DFT results

[PBE] NaAg3I4 (P-43m): energy of formation = -0.60 eV per atom
[MACE-MPA-0 (machine-learned potential)] lithium indium oxide (LiInO2) (P4/mmm), P4mm starting geometry: energy of formation = -1.45 eV per atom
[PBEsol] fluorite-type BaBr2: lowest optical phonon at the zone centre (negative if imaginary) = 97.21 cm⁻¹, mean electronic relative permittivity = 3.420, long-wavelength refractive index (mean over directions) = 1.849, birefringence (extraordinary less ordinary index) = 0.000 [measured: BaBr2 (orthorhombic, Pnma): refractive index 1.75 (at 589 nm)]
[PBE+U] CsCoB3F12 (Cm): energy of formation = -3.09 eV per atom
[mBJ] ordered InSb0.75As0.25 (P-43m): theoretical band gap = 0.29 eV
[PBE+D3(BJ)] ordered InSe0.5S0.5 (P-6m2), under uniaxial strain of -1.5% in the [11-20] direction, other dimensions fixed (remark: doubtful: the differences between the cells may be largely numerical noise or rounding): hole mass (harmonic mean over directions) = 0.200 m_e
[PBEsol] ordered In0.8Al0.2Sb0.4As0.6 (C2): volume = 29.5 Å³ per atom
[optB88-vdW] WV3SeTe7 (Pm), lattice parameters set to WMo3SeTe7 values: density of states within about 0.4 eV of the Fermi level = 0.754 states/eV per atom
[HSE06@PBE] aluminum sulfide (Al2S3) (R-3c), -1.5% isotropic strain within the (0001) plane: theoretical smallest direct gap = 3.520 eV [measured: unstrained Al2S3 (P61): band gap 4.1 eV]
[TPSS] perovskite RbMnF3 (remark: doubtful): hole mass (harmonic mean over directions) = 3.140 m_e
[PBEsol] Ga6P5As (P3m1) (remark: doubtful): mean electronic relative permittivity = 11.07
[rev-vdW-DF2] titanium rhenium telluride (Ti3ReTe8) (P-6m2), pressurized to 0.5 GPa: density of states within about 0.4 eV of the Fermi level = 0.623 states/eV per atom
[PBE+D3(BJ)] LiSbF2Br2 (P4mm): energy of formation = -1.72 eV per atom
[PBEsol] ZnSiN2 (P3m1): elastic constant C13 = 83.99 GPa, elastic constant C33 = 394.2 GPa, elastic constant C44 = 73.41 GPa
[PBE] Al6P2As3Sb (Cm): theoretical smallest direct gap = 1.333 eV
[PBEsol] ordered SrHf0.5Ti0.5O3 (P4/m): hole mass (harmonic mean over directions) = 1.211 m_e